{"compound": "ISeY", "space_group": "Pmmn", "method": "r2SCAN", "electron density-of-states effective mass [m₀]": 2.73, "smallest principal value of the conduction-band effective mass tensor [m₀]": 0.77, "electron effective mass in the heaviest direction [m₀]": 1.86, "vertical energy gap from the conduction band edge to the next band up [eV]": 0.08, "DOS effective mass md* for holes [m₀]": 1.52, "mh* along the lightest direction [m₀]": 0.74}
{"compound": "delafossite AlCuO₂", "space_group": "R-3m", "method": "HSE06", "theoretical band-gap energy [eV]": 3.4}